DFT results

Within r2SCAN ΔSCF on r2SCAN+rVV10 geometries, a surface Si atom (bonded to 3 Si, and to O of the adsorbate; 0.3 Å below the adsorbate-free surface's top heavy atom) beside reacted MoOCl4 (split into Cl2MoO (on Si) and 2 × Cl (on Si)) on pristine p(2×2)-reconstructed Si(100) with buckled dimers (coverage 0.85 × 10¹⁴ cm⁻²) (remark: its lab check passed, but had no case like this; other products may be lower) is found to have a Si 2p3/2 core-electron binding energy (CEBE) from the adsorbate-free substrate's vacuum level on a scale anchored to one measured line of 105.49 eV, a binding energy offset of the silicon 2p3/2 photoemission peak from the substrate's own peak of 1.24 eV, an initial-state contribution to the Si 2p3/2 core-level shift relative to the substrate peak of 1.02 eV and a final-state relaxation term in BE(Si 2p3/2) − BE(substrate Si 2p3/2) of 0.22 eV.
Within RPBE ΔSCF on r2SCAN+rVV10 geometries, a surface Si atom (bonded to H, 4 Ni and Si; 0.2 Å above the adsorbate-free surface's top heavy atom) beside reacted HCl (split into Cl (on Si) and H (on Si)) on bare NiSi(010), in the setting Pnma, whose b is the shortest axis (coverage 0.89 per nm²) (remark: its lab check passed, but had no case like this; the thin slab distorts; the surface is metastable, as it has a lower form; other products may be lower) is found to have a Si 2p3/2 core-level binding energy relative to E_F (calibrated against one experimental peak) of 99.23 eV and a binding energy offset of the silicon 2p3/2 photoemission peak from the substrate's own peak of -0.45 eV.
Within r2SCAN ΔSCF on r2SCAN+rVV10 geometries, a Si atom (in a molecule with no bond to the surface; bonded to O and 3 C) of intact adsorbed SiMe3(OEt) on amorphous SiO2 surface at a coverage of 4.1 OH per nm² (coverage 0.69 × 10¹⁴ cm⁻²) (remark: its lab check passed, but had no case like this; one small patch, and a learned potential made the glass; the surface is metastable, as it has a lower form) is found to have a Si 2p3/2 core-electron binding energy (CEBE) from the adsorbate-free substrate's vacuum level on a scale anchored to one measured line of 106.11 eV, a binding energy offset of the silicon 2p3/2 photoemission peak from the substrate's own peak of -2.75 eV, an initial-state contribution to the Si 2p3/2 core-level shift relative to the substrate peak of -2.46 eV and a final-state relaxation term in BE(Si 2p3/2) − BE(substrate Si 2p3/2) of -0.29 eV.
A surface Si atom (bonded to 3 Co and 2 Si, and to O of the adsorbate; 0.1 Å below the adsorbate-free surface's top heavy atom) beside intact adsorbed OH on bare CoSi2(111), ending in a Si-Co-Si trilayer (coverage 0.91 per nm²) was studied in PBEsol ΔSCF on r2SCAN+rVV10 geometries (remark: its lab check passed, but had no case like this), where its Si 2p3/2 core-level binding energy relative to E_F (calibrated against one experimental peak) equals 99.79 eV and its binding energy offset of the silicon 2p3/2 photoemission peak from the substrate's own peak equals 0.21 eV.
Within PBEsol ΔSCF on r2SCAN+rVV10 geometries, a surface Si atom (bonded to 3 N, and to N of the adsorbate; 1.3 Å below the adsorbate-free surface's top heavy atom) beside intact adsorbed Ti(NMe2)4 on amorphous Si3N4 surface with 4.3 NH2 and 4.3 NH groups per nm² (coverage 0.86 × 10¹⁴ cm⁻²) (remark: its lab check passed, but had no case like this; one small patch, and a learned potential made the glass; the surface is metastable, as it has a lower form; partly dissociated, with a bond stretched by over 18%; a bond of the surface opens) is found to have a Si 2p3/2 core-electron binding energy (CEBE) from the adsorbate-free substrate's vacuum level on a scale anchored to one measured line of 105.78 eV and a binding energy offset of the silicon 2p3/2 photoemission peak from the substrate's own peak of 0.67 eV.
Within PBEsol ΔSCF on r2SCAN+rVV10 geometries, a Si atom (in SiH3; bonded to 3 H, and to O of the surface) of reacted SiH4 (split into SiH3 (on O) and H (on Hf)) on bare monoclinic HfO2(-111) (coverage 0.76 per nm²) (remark: its lab check passed, but had no case like this; other products may be lower) is found to have a Si 2p3/2 core-electron binding energy (CEBE) from the adsorbate-free substrate's vacuum level on a scale anchored to one measured line of 105.77 eV.